First-principles data

formula, system, method, result
saddle point of the gas-phase ZrF₄ + CH₃CH(CH₃)OH → Zr(CH₃CH(CH₃)O)F₃ + HF protolysis step, on the singlet potential energy surface, ωB97X-D3(BJ), r_Zr–F (breaking bond) 2.29 Å; Zr–F Mayer BO (bond being broken) 0.35; r_H–O (breaking bond) 1.32 Å; H–O Mayer BO (bond being broken) 0.31; Zr-O distance (forming bond) 2.04 Å; Mayer bond order of the incipient Zr···O bond 0.66
gas-phase ligand exchange between ZrCl₄ and SiF₄ to form ZrCl₃F and SiClF₃, -, ωB97X-D3(BJ), newly formed Zr–F bond distance in product 1 1.88 Å; Mayer's bond order for the new zirconium-fluorine bond in the first-listed product 0.98; net atomic charge of Zr in the first product by Hirshfeld partitioning 0.74 e; interatomic distance R(Si-Cl) of the newly created bond in the second product 2.00 Å; Mayer bond order between the newly bonded Si and Cl atoms in the second product 1.28; Hirshfeld charge on Si in the second product 0.59 e
abstraction ZrF₄(g) + SiCl₃(g) → ZrF₃(g) + SiCl₃F(g), -, ωB97X-D3(BJ), first reactant's reacting Zr–F bond length 1.90 Å; Mayer bond order of the first reactant's reacting zirconium–fluorine bond 0.92; Hirshfeld charge of Zr in the first reactant 1.06 e
gas-phase formation of Zr(OOH)F₃ and HF from ZrF₄ and H₂O₂ by protonolysis, -, ωB97X-D3(BJ), first reactant's reacting Zr–F bond length 1.90 Å; Mayer bond order of the first reactant's reacting zirconium–fluorine bond 0.92; Hirshfeld charge of Zr in the first reactant 1.06 e; r(H-O) for the reacting bond of reactant 2 0.97 Å; MBO(H–O) for the reacting bond in the second reactant 0.98
gas-phase ligand exchange between Zr(C₂H₅)F₃ and Zn(C₂H₅)₂ to form Zr(C₂H₅)₂F₂ and Zn(C₂H₅)F, -, ωB97X-D3(BJ), first reactant's reacting Zr–F bond length 1.91 Å; Mayer bond order of the first reactant's reacting zirconium–fluorine bond 0.91; Hirshfeld charge of Zr in the first reactant 0.93 e; r(Zn-C) for the reacting bond of reactant 2 1.96 Å; MBO(Zn–C) for the reacting bond in the second reactant 0.97; Hirshfeld charge of the zinc atom in the second reactant 0.48 e